With binary-encounter-Bethe (BEB) theory on G0W0 levels//ωB97X-D3(BJ), we obtain for gaseous RuH2(PF3)2 (name: dihydridobis(trifluorophosphine)ruthenium) (remark: not checked against measurements) a total electron-impact ionization cross section at 70 eV of 18.5 Å², a total electron-impact ionization cross section at 100 eV of 19.1 Å², a total electron-impact ionization cross section at 200 eV of 16.6 Å², a total electron-impact ionization cross section at 500 eV of 10.6 Å² and a total electron-impact ionization cross section at 1000 eV of 6.62 Å².
With HSE, we obtain for Y on Ti's site in anatase TiO2 [I41/amd] (net spin 2 μB at charge +1 and 1 μB at charge 0) (remark: the same atoms are lower as another defect; such energies were too low in their lab check) a vertical emission energy if radiative (electron capture at charge +1) of 1.24 eV.
Calculations on an In atom (neighbours O at 2.07, 2.12, 2.13, 2.16 and 2.18 Å; nearest metal Zn at 3.19 Å; 4.91 Å from the defect) at an O vacancy holding one H (charge 0; as H on metal; the missing O was bonded to 2 In and 1 Zn; nearest metals In at 2.0 Å, In at 2.0 Å, Zn at 2.2 Å, Ga at 2.9 Å and Ga at 3.0 Å) in amorphous InGaZnO₄ (a-InGaZnO₄) with r²SCAN (remark: not checked against measurements; a learned potential made the glass; it may ionize in a larger cell; this method's Ga and In couplings were 30 to 70% too small in two measured radicals; the isotropic part lacks core polarization; this form is never the stable one in HSE06) yield an isotropic ¹¹⁵In hyperfine coupling of 66.2 MHz, a principal ¹¹⁵In hyperfine value (smallest in size) of 64.2 MHz, a principal ¹¹⁵In hyperfine value (middle in size) of 64.6 MHz and a principal ¹¹⁵In hyperfine value (largest in size) of 69.8 MHz.
With HSE, we obtain for a complex of magnesium incorporated on the silicon sublattice and magnesium incorporated on the silicon sublattice in 4H-silicon carbide (4H polytype, charge -1, spin 3/2, on the hexagonal site of Si and the quasi-cubic site of Si, about C1 symmetry, nucleus: Si with 4 C at 1.81 to 1.89 Å, 3.89 Å from the atom with the most spin) (remark: the isotropic part lacks core polarization) an isotropic ²⁹Si hyperfine coupling a of 11.3 MHz and an axial ²⁹Si hyperfine coupling b (A∥ = a + 2b) of -0.45 MHz.